Simulation summary

## monoclinic ZnBeTe2 [Cm]
r2SCAN+rVV10 results
shear modulus of elasticity: 32.6 GPa
Young's modulus E: 81.9 GPa
Poisson's ratio: 0.26
volumetric mass density: 5.45 g/cm^3
bulk modulus (K): 56.4 GPa
universal elastic anisotropy (A_U): 0.49

## hexagonal HfPtIn [P-62m]
r²SCAN results
remark: metallic, and in good metals electrons carry most of the heat
ratio of bulk modulus to shear modulus: 2.31
compressional wave velocity: 4.25 km/s
transverse elastic wave velocity v_t: 2.22 km/s
mean sound velocity v_m: 2.49 km/s
Debye temperature T_D: 277 K
minimum lattice thermal conductivity: 0.67 W/m-K

## cubic ZrCuAgZn [F-43m]
r²SCAN results
real relative permittivity (n² − k²) at 633 nm: -1.1
imaginary permittivity ε″ at 633 nm: 12

## C6O2F4 [P21/c]
r2SCAN+rVV10 shifted to the HSE06 gap results
refractive index at 589 nm in a direction 13° from the a axis: 1.61
index of refraction at 589 nm for light polarized 32° from the c-axis: 1.97
refractive index n_b at 589 nm: 2.33

## rhombohedral Na3Co(NO2)6 [R-3]
r2SCAN+U results
magnitude of e²qQ/h at the N site: 3.74 MHz
highest nuclear quadrupole resonance frequency of nitrogen: 2.99 MHz

## monoclinic CaCoF5 [Cm]
r2SCAN+U shifted to the HSE06 gap results
index of refraction at 589 nm for light polarized 40° from the c-axis: 1.54
refractive index n_b at 589 nm: 1.54
refractive index at 589 nm in a direction 42° from the a axis: 1.62

## tetragonal Ba2RhZnN [P4/mmm]
r2SCAN+rVV10 results
elastic constant C11: 100 GPa
elastic constant C12: 19.4 GPa
elastic constant C13: 28.5 GPa
elastic constant C33: 246 GPa
elastic constant C44: 22.4 GPa
elastic constant C66: 10.5 GPa

## orthorhombic Cs3CrF7 [Pbam]
r2SCAN+U shifted to the HSE06 gap results
calculated absorption onset relative to the band gap: 2.20 eV
direct optical absorption onset E_onset at 10 μm⁻¹: 4.90 eV
α_direct at λ = 589 nm: 0.00 per μm
theoretical maximum power conversion efficiency of a 0.5 μm thick solar cell from direct absorption: 2.0 %

## tetragonal K2Mg5Pb3 [I4/mmm]
r²SCAN results
absorption cross section per particle volume (C_abs/V) for a small sphere immersed in water, 400 to 700 nm: 9.6 μm²/μm³
absorption cross section per particle volume (C_abs/V) for a small sphere immersed in water, 700 to 1350 nm: 2.5 μm²/μm³

## Na3Sc3HfO8 [R-3m]
r²SCAN results
average volume per atom: 13 Å^3/atom

## monoclinic Na2MgCo3O8 [C2/m]
r2SCAN+U results
saturation magnetisation μ_0M_s: 0.076 T

## Ba2In2Sn7 [C2/m]
r²SCAN results
mean Ba Bader volume: 29.3 Å3
mean In Bader volume: 31.7 Å3
mean Sn Bader volume: 33.8 Å3

## monoclinic PbCuPuS3 [P21/m]
r²SCAN results
hole effective mass along the a axis: 1.1 m_e
hole eff. mass (b direction): 3.6 m_e
effective mass of holes along c*: 18 m_e

## triclinic C22H22Cl2S2 [P-1]
r2SCAN+rVV10 results
density of states effective mass for electrons: 4.3 m_e
effective density of states for electrons at T = 300 K: 2.2e+20 cm^-3
energy offset of the second conduction band from the first: 0.58 eV
effective mass (holes): 4.0 m_e
valence-band density-of-states effective mass: 5.3 m_e
effective density of states at the valence band edge at 300 K: 3.1e+20 cm^-3

## TlCuMnCl6 [C2]
r2SCAN+U+rVV10 results
principal EFG component V_zz at the Tl site: -8.04 ×10²¹ V/m²
EFG asymmetry parameter η at the Tl site: 0.53
principal EFG component V_zz at the Cu site: -15.2 ×10²¹ V/m²
EFG asymmetry parameter η at the Cu site: 0.02
magnitude of e²qQ/h at the Cu site: 80.6 MHz
highest nuclear quadrupole resonance frequency of copper: 40.3 MHz

## trigonal magnesium thiochromite [P-3m1]
r2SCAN+rVV10 results
E_VBM − E_VBM(opposite spin): 0.99 eV
width of the fully spin-polarized energy window above the CBM: 0.45 eV